compound  symmetry  case  theory  energy relative to the unstrained cell [meV/atom]  mean in-plane stress, positive in tension [GPa]
cubic ZrPtSi  F4̄3m, No. 216  (001) biaxial strain, ε_∥ = -1.5%, ε_⊥ = 0  PET-MAD-S 1.6+D3(BJ) (machine-learned potential)  10.11  -6.046